Simulation summary

compound, space group, system, method, remark, result
wurtzite aluminum nitride, #186, "osmium atom occupying an aluminum lattice site (OsAl), net spin 3 μB at charge -2 and 2 μB at charge -3", HSE06, "such barriers missed their lab check, and real ones can be far lower", "classical barrier to electron trapping by the defect in charge state -2, from configuration-coordinate curves 0.10 eV; Marcus barrier for electron capture in charge state -2 0.09 eV"
arsenic triselenide, #12, gold in an interstitial position (Au_{i}), HSE06, a lower state may be missing; this method missed its lab check, lower end of the stable charge-state range -1 e
"θ-TaN(0001), with a full layer of NH in the places of the next N", -, "Si atom (in C3H9Si; bonded to 3 C, and to N of the surface) of the adsorbed product of the step N-H* + SiMe3(NMe2) → N-SiMe3* + HNMe2, coverage 1.12 per nm²", r²SCAN+rVV10, an idealized termination; the program warned about the relaxation's electronic state; the product may have lower forms, d(Si–C) 1.89 Å; Si(adsorbate)-N(surface) bond distance 1.73 Å; height relative to the topmost heavy atom of the surface before adsorption 1.9 Å
non-crystalline In–Ga–Zn oxide with [In]:[Ga]:[Zn] = 3:1:2, -, "O atom (bonded to 3 In and 1 Ga; 3.87 Å from the defect) at an O vacancy holding one H (charge +1; as H on metal; the missing O was bonded to 1 In and 2 Zn; nearest metals Zn at 1.9 Å, Zn at 2.0 Å, In at 2.1 Å, In at 3.3 Å and Ga at 3.4 Å)", r2SCAN, such values missed their lab check; a learned potential made the glass, oxygen-17 quadrupolar coupling C_Q -2.59 MHz; η (EFG) 0.77